Computed values

compound	space group	case	theory	remark	ε(0)
Na3LaAc2Te6	C2/m	-	DFT (PBEsol)	-	15.1
KClF₆	R3̄	+1.5% uniaxial deformation along [112̄0]	DFT (r2SCAN)	-	11.5
ScCuSnS₃	Cmc2₁	-	DFT (PBEsol)	doubtful	46.0
BaHOI	P63mc	-	DFT (PBEsol)	-	7.7
In₂GaAl₂As₅	I4̄m2	constrained to the In₂GaAl₂P₅ lattice	DFT (r2SCAN)	-	11.3
FrRb2Ag3Bi2	R-3m	-	DFT (PBEsol)	doubtful	14.9
BiSbO3	Pna21	-	DFT (PBEsol)	-	30.7
Rb₂CaSnO₄	P2/m	-	DFT (r2SCAN)	-	12.0